Computed values

## hexagonal LaCl3 [P63/m], neutral O interstitial, 24-atom cell
DFT (r2SCAN) results
largest displacement magnitude among host-lattice atoms: 0.814 Å

## SnSi2CGe2 [Imm2], (100) surface, 7.7 Å film
PET-MAD-S 1.6 (machine-learned potential) results
surface energy γ: 1.25 J m⁻²

## PbCdSe$_{2}$ [R$\bar{3}$m, no. 166]
PET-OMAD-S (machine-learned potential) results
remark: without LO-TO splitting
maximum zone-center phonon frequency (no LO-TO splitting): 158 cm-1

## BiAsO4 [P21/c], neutral O vacancy (site 3 of 4), 24-atom cell
DFT (PBEsol) results
calculated widest band gap in the vicinity of the Fermi level: 3.070 eV
calculated E$_{LUMO}$ − E$_{HOMO}$: 3.070 eV